Calculated properties

crystal & symmetry & theory & result \\
\hline
CsH4O5Sb & P-1 & DFT-r2SCAN & electron mass (at 18° from [01−1]) 0.45 m_e; electron mass (at 15° from [1−1−1]) 0.51 m_e; electron mass (at 22° from [110]) 0.56 m_e \\
SiSCl & P-1 & r²SCAN+rVV10 & formation energy -1.0 eV/atom \\
intermetallic VRh3 & Pmmn & DFT-r2SCAN & interband ε2 (0.5 eV) 84; interband ε2 (0.75 eV) 69; interband ε2 (1 eV) 65; interband ε2 (1.25 eV) 65; interband ε2 (1.5 eV) 60; interband ε2 (2 eV) 61 \\
C16H12CdN10O6 & P-1 & r²SCAN+rVV10 & electron effective mass 8.00 m_e \\